DFT results

a-InZnO (In:Zn = 2:1), In atom (bonded to 5 O; 3.20 Å from the defect) at an O vacancy (charge +2; the missing O was bonded to 3 In; nearest metals In at 1.9 Å, In at 2.2 Å, In at 2.5 Å, In at 3.0 Å and In at 3.2 Å)
functional: HSE06 on r2SCAN geometries
remark: such values missed their lab check, which had only other elements; a learned potential made the glass
C_Q(¹¹⁵In): 359 MHz

a-InZnO (In:Zn = 5:1), In atom (bonded to 5 O; to 6 O without the defect; 1.81 Å from the defect) at an O vacancy (charge +2; the missing O was bonded to 4 In; nearest metals In at 1.8 Å, In at 2.4 Å, In at 2.9 Å, In at 3.0 Å and Zn at 3.2 Å)
functional: DFT (r2SCAN)
remark: such values missed their lab check, which had only other elements; a learned potential made the glass
C_Q(¹¹⁵In): -197 MHz
asymmetry ηQ of the quadrupole coupling tensor: 0.80